Compound  Symmetry  Theory  Result  measured
Rh₂CoSe₄  Fd3̄m  r²SCAN+rVV10  density 7.11 g/cm³; energy above competing phases -5 meV/atom; cohesive energy 4.39 eV/atom  -
chromium phosphate  I4₁md  r²SCAN+U  density 4.63 g/cm³; energy above competing phases 314 meV/atom  -
Na2Li3Fe5O10  P-1  r²SCAN+U  density 4.28 g/cm³; energy above competing phases 41 meV/atom  -
uranium arsenide  P6₃/mmc  PBE  density 10.36 g/cm³; energy above competing phases 184 meV/atom; cohesive energy 5.17 eV/atom; states at Fermi level 2.27 per eV per atom  UAs (Fm-3m): cohesive energy 1046 kJ/mol, or 5.421 eV per atom (heats of formation); UAs (face-centred cubic, Fm-3m): density 10.77 g/cm³
Mn₅Ba₃O₈  P4̄  r²SCAN+U  density 5.13 g/cm³; energy above competing phases 117 meV/atom  -
PbCuMn2O6  Cmmm  r²SCAN+U  density 7.23 g/cm³; states at Fermi level 0.303 per eV per atom  -
germanium monosulfide  R3m  PBE  density 4.12 g/cm³; cohesive energy 3.62 eV/atom  GeS (Pnma): cohesive energy 715 kJ/mol (heats of formation); GeS (amorphous): density 3.31 g/cm³ (red-brown form, specific gravity)
M-yttrium tantalate  C2/c  r2SCAN  density 7.53 g/cm³; energy above competing phases -60 meV/atom  YTaO4 (phase not stated): density 7.5 g/cm³ (Nb-activated phosphor)
Mn₂PrNaO₆  R32  r2SCAN  density 5.89 g/cm³; energy above competing phases 5 meV/atom  -
TlCoF3  Pm-3m  r²SCAN+U  density 7.52 g/cm³; energy above competing phases -17 meV/atom  -
AlRbGe₂O₆  C2  r²SCAN+rVV10  density 3.48 g/cm³; energy above competing phases 83 meV/atom; cohesive energy 5.22 eV/atom  -
TiFeLiO₄  Imma  r2SCAN  density 3.95 g/cm³; cohesive energy 5.68 eV/atom  -
ordered Ba₀.₂Sr₀.₈O  I4/mmm  r2SCAN  density 5.22 g/cm³; energy above competing phases 26 meV/atom; cohesive energy 5.25 eV/atom  -
GaEu  C2/m  PBE  density 7.07 g/cm³; energy above competing phases -10 meV/atom; cohesive energy 2.78 eV/atom; states at Fermi level 0.96 per eV per atom  -
BaNaF₃  Pm3̄m  r2SCAN  density 4.87 g/cm³; cohesive energy 4.73 eV/atom  -
Au₂PtMn₆  Fmmm  r2SCAN  density 11.04 g/cm³; energy above competing phases 10 meV/atom; cohesive energy 3.95 eV/atom; states at Fermi level 0.47 per eV per atom  -